DFT results

DFT (r2SCAN) gives InAgCa₂ in P4/mmm (remark: doubtful) a ⟨vF⟩ of 5.052 10⁵ m/s.
AM05 gives ZrRhAuZn in I-4m2 a ⟨vF⟩ of 1.896 10⁵ m/s.
optB88-vdW gives SnAg₃ in Pmm2 (remark: doubtful) a ⟨vF⟩ of 9.649 10⁵ m/s.
vdW-DF-cx predicts that CoPtO₂ delafossite has a ⟨vF⟩ of 5.381 10⁵ m/s.
DFT (r2SCAN) gives LuSi in Cmcm (on the lattice of HfSi) (remark: doubtful) a ⟨vF⟩ of 4.581 10⁵ m/s.
HISS predicts that YBa₃ in P6̄m2 (remark: doubtful) has a ⟨vF⟩ of 1.606 10⁵ m/s.
optB88-vdW predicts that ZnAu₃ in Cmmm (keeping the Au₃Ag lattice) (remark: doubtful) has a ⟨vF⟩ of 10.46 10⁵ m/s.
vdW-DF2 predicts that AlIn₂Lu in P4/mmm (remark: doubtful) has a ⟨vF⟩ of 7.634 10⁵ m/s.
DFT (r2SCAN) gives InGaTe2 in P4/mmm (at 3 GPa) (remark: doubtful) a ⟨vF⟩ of 8.155 10⁵ m/s.
vdW-DF3-opt2 predicts that ZnAuNi₂ in Cmmm (remark: doubtful) has a ⟨vF⟩ of 3.299 10⁵ m/s.
DFT (PBEsol) predicts that Pd₂NbTa in P4/mmm (remark: doubtful) has a ⟨vF⟩ of 4.811 10⁵ m/s.
WC gives InLiTiZr in P4mm (remark: doubtful) a ⟨vF⟩ of 2.244 10⁵ m/s.